Crystal  Case  Method  Remark  Isotropic component of the boron-11 hyperfine interaction [MHz]  b(¹¹B) (A∥ = a + 2b) [MHz]
c-BN  Mg_{B}–C_{B} pair, charge -1, spin 1/2, about C1 symmetry, nucleus: B with 4 N at 1.50 to 1.58 Å, 2.36 Å from the atom with the most spin  HSE  this charge is never the stable one; in a test radical the isotropic part was over 25% off the all-electron value  26.6  2.08